## P substituting for Ni at the coincidence interface of Si-terminated NiSi2(111) with O-terminated α-quartz SiO2(0001), solute coverage 1 atom per 0.88 nm², 7:4 coincidence cell, 19.1° rotation, SiO2 strained 2.4% and 2.4%
PBEsol results
remark: not checked against measurements; an idealized interface, with no sites tried inside the SiO2; the partner has distorted; may depend strongly on the coverage; the solute relaxes over 1 Å off that site
segregation energy from a substitutional site in bulk NiSi2 (negative if bound) (most stable site): -1.99 eV

## Cu replacing Si at the NiSi2(111)/TiN(111) coincidence interface (Si-terminated NiSi2, Ti-terminated TiN), solute coverage 1 atom per 0.88 nm², 7:12 coincidence cell, 10.9° rotation, TiN strained -2.8% and -2.8%
r2SCAN results
remark: not checked against measurements; an idealized interface, with no sites tried inside the TiN
segregation energy from a substitutional site in bulk NiSi2 (negative if bound) (most stable site): 0.49 eV